crystal & case & theory & remark & surface stress f along the 10.17 Å cell axis (f > 0 for tension) [N/m] & surface stress f$_⊥$ (perpendicular to the 10.17 Å cell edge, positive for tension) [N/m] & abs. shear surface stress (along the 10.17 Å cell axis) [N/m] \\
\hline
vacuum-separated ZrO$_2$ (112) slab containing 8 cation planes and constructed from the tetragonal structure (space group P42/nmc) & indexed on a 3.6 × 3.6 × 5.2 Å cell, 2×1 cell, bare & r2SCAN+rVV10 & not checked against measurements; it may have no barrier to the lower form; only metastable & -2.32 & 5.27 & 0.72 \\